Calculated properties

At the PET-OMat-S+D3(BJ) (machine-learned potential) level, WMoS4 (P-6m2) (+3% biaxial strain in the (0001) plane) shows an energy relative to the unstrained cell of 25.41 meV/atom and a mean in-plane stress, positive in tension of 7.476 GPa. At the MACE-MPA-0 (machine-learned potential) level, trigonal Si₃CGe₂ (P3m1, trigonal) ((0001) biaxial strain, ε = +1%) shows an energy relative to the unstrained cell of 1.392 meV/atom and a mean in-plane stress, positive in tension of 1.248 GPa. According to DFT-PBEsol, Ge3N4 (P31c) (+2% biaxial strain in the (0001) plane) has an energy relative to the unstrained cell of 10.86 meV/atom and a mean in-plane stress, positive in tension of 6.958 GPa. At the DFT-PBEsol level, monoclinic La₂ScInO₆ (P2₁/c, monoclinic) (under biaxial strain of +2.4% in the (001) plane, other dimensions fixed) (remark: doubtful) shows an energy relative to the unstrained cell of 17.48 meV/atom. According to SevenNet-l3i5 (machine-learned potential), hexagonal ZrNbN₂ (P6̄m2, hexagonal) (under biaxial strain of +3% in the (0001) plane, other dimensions fixed) has an energy relative to the unstrained cell of 38.22 meV/atom and a mean in-plane stress, positive in tension of 16.69 GPa. According to PET-OMat-S (machine-learned potential), Ni6GeSi5 (Pmm2) (-2.4% biaxial strain in the (001) plane) has an energy relative to the unstrained cell of 12.59 meV/atom and a mean in-plane stress, positive in tension of -7.378 GPa. At the DFT-PBEsol level, monoclinic PbCd₅S₂Se₄ (Cm, monoclinic) (-1.5% uniaxial deformation along [010]) shows an energy relative to the unstrained cell of 0.888 meV/atom and a uniaxial stress, positive in tension of -0.605 GPa. According to DFT-r2SCAN, K4CdP2 (R-3m) (+1.6% uniaxial strain along [11-20], other dimensions held) has an energy relative to the unstrained cell of 0.894 meV/atom and a uniaxial stress, positive in tension of 0.486 GPa. At the PBE+D3(BJ) level, CuAu-ordered Ga2AsSb (P-4m2) (+1.5% uniaxial strain along [001]) shows an energy relative to the unstrained cell of 1.206 meV/atom and a uniaxial stress, positive in tension of 1.003 GPa. According to DFT-PBE, orthorhombic WMo₂Si₆ (C222, orthorhombic) ((001) biaxial strain, ε = -3%) has an energy relative to the unstrained cell of 34.63 meV/atom and a mean in-plane stress, positive in tension of -14.43 GPa. According to DFT (LDA), trigonal ZnCdHg₂S₂Te₂ (P3m1, trigonal) ((0001) biaxial strain, ε = +2%) has an energy relative to the unstrained cell of 5.959 meV/atom and a mean in-plane stress, positive in tension of 1.783 GPa. According to DFT-PBE, orthorhombic PdAuSn₈ (C222, orthorhombic) ((001) biaxial strain, ε = -0.75%) has an energy relative to the unstrained cell of 1.033 meV/atom and a mean in-plane stress, positive in tension of -0.774 GPa. At the PET-OMAD-S (machine-learned potential) level, trigonal CdZnTe₂ (P3m1, trigonal) ((0001) biaxial strain, ε = +1.5%) shows an energy relative to the unstrained cell of 3.242 meV/atom and a mean in-plane stress, positive in tension of 1.112 GPa. According to PET-OMat-S (machine-learned potential), Se (Pmma) (+0.75% biaxial strain in the (010) plane) (remark: doubtful: it relaxed to a cell whose proportions differ from the given one's by over 8%) has an energy relative to the unstrained cell of 0.486 meV/atom and a mean in-plane stress, positive in tension of 0.326 GPa. At the DFT-PBE level, tetragonal CdZnO₂ (P4̄m2, tetragonal) (uniaxial ε_[100] = +1.5%, ε⊥ = 0) shows an energy relative to the unstrained cell of 1.456 meV/atom and a uniaxial stress, positive in tension of 2.344 GPa. At the PET-OMAD-S+D3(BJ) (machine-learned potential) level, CuAu-ordered InGaSb₂ (P4̄m2, tetragonal) ((001) biaxial strain, ε = +1%) shows an energy relative to the unstrained cell of 1.205 meV/atom and a mean in-plane stress, positive in tension of 0.613 GPa. According to DFT-PBEsol, monoclinic In₂Ga₃Al₃N₈ (Pm, monoclinic) ((001) biaxial strain, ε = -1%) has an energy relative to the unstrained cell of 2.911 meV/atom and a mean in-plane stress, positive in tension of -3.790 GPa. According to DFT-r2SCAN, trigonal Sn₃S₂Se (P3̄m1, trigonal) (+0.5% uniaxial deformation along [112̄0]) has an energy relative to the unstrained cell of 0.122 meV/atom and a uniaxial stress, positive in tension of 0.322 GPa. At the PET-MAD-S 1.6+D3(BJ) (machine-learned potential) level, rhombohedral InGaSe₂ (R3m, rhombohedral) (under biaxial strain of +2% in the (0001) plane, other dimensions fixed) shows an energy relative to the unstrained cell of 6.916 meV/atom and a mean in-plane stress, positive in tension of 1.926 GPa. According to DFT-PBE, 4H-ZnS (P6₃mc, hexagonal) ((0001) biaxial strain, ε = -0.8%) has an energy relative to the unstrained cell of 1.242 meV/atom and a mean in-plane stress, positive in tension of -1.210 GPa. According to DFT-r2SCAN, a sheet of MoTe4Br (+1% uniaxial strain in its plane, at right angles to a shortest lattice vector) has an energy relative to the unstrained cell of 0.084 meV/atom and a uniaxial stress, positive in tension of 0.066 N/m. At the DFT-PBEsol level, orthorhombic Mg₃CdN₂I₂ (Cmm2, orthorhombic) (+2.4% uniaxial deformation along [010]) shows an energy relative to the unstrained cell of 3.942 meV/atom and a uniaxial stress, positive in tension of 2.388 GPa. According to r2SCAN+rVV10, orthorhombic Li₂PdO₂ (Immm, orthorhombic) (-2.25% uniaxial deformation along [010]) has an energy relative to the unstrained cell of 2.544 meV/atom and a uniaxial stress, positive in tension of -3.180 GPa. According to PET-OMAD-S (machine-learned potential), a sheet of MoSSe (+1.2% uniaxial strain along a shortest lattice vector) has an energy relative to the unstrained cell of 1.440 meV/atom and a uniaxial stress, positive in tension of 1.313 N/m. According to rigid-ion Morse (force field), orthorhombic BaCaTi₂O₆ (Imm2, orthorhombic) (under biaxial strain of +2% in the (001) plane, other dimensions fixed) (remark: doubtful) has an energy relative to the unstrained cell of 11.78 meV/atom and a mean in-plane stress, positive in tension of 7.389 GPa. At the rev-vdW-DF2 level, Sn8C7Ge (P3m1) (-0.8% biaxial strain in the (0001) plane) (remark: doubtful) shows an energy relative to the unstrained cell of 1.681 meV/atom. At the DFT-PBE level, CdZnSSe (P3m1) (-1% biaxial strain in the (0001) plane) shows an energy relative to the unstrained cell of 1.620 meV/atom and a mean in-plane stress, positive in tension of -0.961 GPa. At the DFT-r2SCAN level, rhombohedral Ga₅AlAs₆ (R3, rhombohedral) (under biaxial strain of +3.6% in the (0001) plane, other dimensions fixed) shows an energy relative to the unstrained cell of 31.34 meV/atom and a mean in-plane stress, positive in tension of 5.627 GPa. At the DFT-PBE level, orthorhombic Pt₂AgCu₅ (Cmmm, orthorhombic) ((010) biaxial strain, ε = +1.5%) shows an energy relative to the unstrained cell of 2.394 meV/atom and a mean in-plane stress, positive in tension of 1.779 GPa. According to revPBE, ilmenite NaSbO₃ (R3̄, rhombohedral) ((0001) biaxial strain, ε = +2.4%) has an energy relative to the unstrained cell of 12.01 meV/atom and a mean in-plane stress, positive in tension of 5.326 GPa. At the PET-MAD-S 1.6 (machine-learned potential) level, tetragonal SrHfBi₂Sb₄ (P4/mmm, tetragonal) ((001) biaxial strain, ε = +3%) shows an energy relative to the unstrained cell of 12.71 meV/atom and a mean in-plane stress, positive in tension of 2.299 GPa. At the PET-OMAD-S (machine-learned potential) level, rhombohedral C₃Si₂ (R3m, rhombohedral) ((0001) biaxial strain, ε = +1%) shows an energy relative to the unstrained cell of 3.413 meV/atom and a mean in-plane stress, positive in tension of 5.514 GPa.